Simulation summary

According to r2SCAN-D4//ωB97X-D3(BJ), gaseous OsS (name: osmium monosulfide) (remark: not checked against measurements) has a vertical ionization energy of 8.05 eV. At the B2GP-PLYP-D3(BJ)//ωB97X-D3(BJ) level, gaseous Mo(CO)(N2) (name: carbonyl(dinitrogen)molybdenum) (remark: a ground state's spin is unsure) shows a vertical ionization energy of 6.48 eV. According to CCSD(T)//ωB97X-D3(BJ), gaseous RuCl (name: ruthenium monochloride) (remark: not checked against measurements; includes a large, rough spin-orbit shift) has a vertical ionization energy of 8.22 eV, an adiabatic ionization energy of 8.12 eV and an adiabatic electron affinity of 1.57 eV. According to ωB97M-V//ωB97X-D3(BJ), gaseous [Al(NMe2)3]2 (name: tris(dimethylamido)aluminium dimer) has a vertical ionization energy of 7.37 eV. According to r2SCAN-D4//ωB97X-D3(BJ), gaseous TiBr (name: titanium monobromide) has a vertical ionization energy of 7.20 eV. According to ωB97M-V//ωB97X-D3(BJ), gaseous Mo(NtBu)2(OH)2 (name: bis(tert-butylimido)dihydroxomolybdenum) (remark: not checked against measurements) has a vertical ionization energy of 8.55 eV, an adiabatic ionization energy of 7.63 eV, an adiabatic electron affinity of 0.86 eV and an anion vertical detachment energy of 1.98 eV. According to B2GP-PLYP-D3(BJ)//ωB97X-D3(BJ), gaseous VBr2 (name: vanadium dibromide) (remark: not checked against measurements) has a vertical ionization energy of 9.21 eV, an adiabatic ionization energy of 8.83 eV, a vertical electron affinity of 1.61 eV, an adiabatic electron affinity of 1.75 eV and an anion vertical detachment energy of 1.94 eV. At the ωB97M-V//ωB97X-D3(BJ) level, gaseous MoCp(allyl)(CO) (name: (allyl)(carbonyl)(cyclopentadienyl)molybdenum) (remark: not checked against measurements; a ground state's spin is unsure) shows a vertical ionization energy of 6.86 eV, an adiabatic ionization energy of 6.22 eV, a vertical electron affinity of 0.86 eV and an adiabatic electron affinity of 1.24 eV. At the PBE0-D3(BJ)//ωB97X-D3(BJ) level, gaseous AlCl2(NH2) (name: amidodichloroaluminium) shows a vertical ionization energy of 10.32 eV. According to B2GP-PLYP-D3(BJ)//ωB97X-D3(BJ), gaseous AgH (name: silver monohydride) (remark: not checked against measurements) has a vertical ionization energy of 9.28 eV, an adiabatic ionization energy of 9.23 eV, a vertical electron affinity of 0.47 eV, an adiabatic electron affinity of 0.51 eV and an anion vertical detachment energy of 0.54 eV. At the PBE0-D3(BJ)//ωB97X-D3(BJ) level, gaseous TaCl3I (name: trichloroiodotantalum) (remark: not checked against measurements) shows a vertical ionization energy of 7.30 eV, an adiabatic ionization energy of 6.98 eV and an adiabatic electron affinity of 1.98 eV. At the CCSD(T)//ωB97X-D3(BJ) level, gaseous LaMe2(OH) (name: hydroxodimethyllanthanum) (remark: not checked against measurements) shows a vertical ionization energy of 8.05 eV, an adiabatic ionization energy of 7.13 eV, a vertical electron affinity of 0.59 eV, an adiabatic electron affinity of 0.66 eV and an anion vertical detachment energy of 0.71 eV. At the r2SCAN-D4//ωB97X-D3(BJ) level, gaseous Hdmpd (name: 2,4-dimethyl-1,3-pentadiene) (remark: this method's mean absolute error is over its lab check's limit) shows a vertical ionization energy of 8.07 eV. According to PBE0-D3(BJ)//ωB97X-D3(BJ), gaseous CrCp (name: (cyclopentadienyl)chromium) has a vertical ionization energy of 6.39 eV and an adiabatic ionization energy of 6.25 eV. According to r2SCAN-D4//ωB97X-D3(BJ), gaseous InF3(py) (name: trifluoro(pyridine)indium) (remark: not checked against measurements) has a vertical ionization energy of 10.55 eV, an adiabatic ionization energy (the cation is in loosely held pieces) of 10.10 eV, a vertical electron affinity of 0.84 eV, an adiabatic electron affinity of 1.39 eV and an anion vertical detachment energy of 1.75 eV. At the PBE0-D3(BJ)//ωB97X-D3(BJ) level, gaseous TaH5 (name: tantalum pentahydride) (remark: not checked against measurements) shows a vertical ionization energy of 10.85 eV, an adiabatic ionization energy (the cation is rearranged) of 8.46 eV, a vertical electron affinity of 1.12 eV, an adiabatic electron affinity of 1.34 eV and an anion vertical detachment energy of 1.62 eV. At the ωB97M-V//ωB97X-D3(BJ) level, gaseous AgCl (name: silver monochloride) shows a vertical ionization energy of 9.95 eV. According to CCSD(T)//ωB97X-D3(BJ), gaseous MoCl3Br (name: bromotrichloromolybdenum) (remark: not checked against measurements) has a vertical ionization energy of 8.73 eV, an adiabatic ionization energy of 8.67 eV, a vertical electron affinity of 2.04 eV, an adiabatic electron affinity of 2.84 eV and an anion vertical detachment energy of 3.48 eV. According to ωB97M-V//ωB97X-D3(BJ), gaseous MoOCl(OEt) (name: chloro(ethoxo)oxomolybdenum) (remark: not checked against measurements) has a vertical ionization energy of 8.61 eV, an adiabatic ionization energy of 8.18 eV, a vertical electron affinity of 1.41 eV, an adiabatic electron affinity of 1.59 eV and an anion vertical detachment energy of 1.73 eV. According to PBE0-D3(BJ)//ωB97X-D3(BJ), gaseous SnMe3Cl (name: chlorotrimethyltin) (remark: not checked against measurements) has a vertical ionization energy of 9.66 eV, an adiabatic ionization energy of 9.00 eV, an adiabatic electron affinity of 0.16 eV and an anion vertical detachment energy of 1.87 eV. According to PBE0-D3(BJ)//ωB97X-D3(BJ), gaseous AlMe2(NSi2H6) (name: (disilylamido)dimethylaluminium) has a vertical ionization energy of 9.28 eV. According to CCSD(T)//ωB97X-D3(BJ), gaseous ReO2Cl (name: chlorodioxorhenium) (remark: not checked against measurements) has a vertical ionization energy of 9.91 eV, an adiabatic ionization energy of 9.80 eV, a vertical electron affinity of 2.08 eV, an adiabatic electron affinity of 2.39 eV and an anion vertical detachment energy of 2.61 eV. At the r2SCAN-D4//ωB97X-D3(BJ) level, gaseous Ru(allyl)2 (name: bis(allyl)ruthenium) (remark: not checked against measurements; a ground state's spin is unsure) shows a vertical ionization energy of 6.95 eV, an adiabatic ionization energy of 6.52 eV and an adiabatic electron affinity of 1.15 eV. At the ωB97M-V//ωB97X-D3(BJ) level, gaseous MoHCl4 (name: tetrachlorohydridomolybdenum) (remark: not checked against measurements) shows a vertical ionization energy of 9.04 eV, an adiabatic ionization energy (the cation is rearranged) of 8.07 eV, a vertical electron affinity of 2.98 eV, an adiabatic electron affinity of 3.69 eV and an anion vertical detachment energy of 4.10 eV.